Computed values

Calculations on the aqueous cleavage of the Si-O bond of SiF3-OSi(OSiH3)3 (a cluster model of SiO2) by HF (3 further explicit waters, etchant at 1 mol/L, associative path) with ωB97M-V/C-PCM//B3LYP-D4 (remark: this method missed its lab check; in ωB97M-V/SMD it lies below a neighboring minimum, so is no barrier from that side) yield a G_rel of the 3rd TS (H transfer, T = 25 °C, zero at separated reactants) of 12.3 kJ mol⁻¹.

With ωB97M-V/SMD//B3LYP-D4, we obtain for the aqueous-phase hydrolysis of the Si-O linkage by water in the Si(OSiH3)2F-OSiH3 cluster representing SiO2 (model with 3 extra explicit waters, reacting associatively in pure water) (remark: this method missed its lab check; in ωB97M-V/SMD it lies below a neighboring minimum, so is no barrier from that side) a G_rel of the 3rd TS (H transfer, T = 25 °C, zero at separated reactants) of 54.0 kJ mol⁻¹.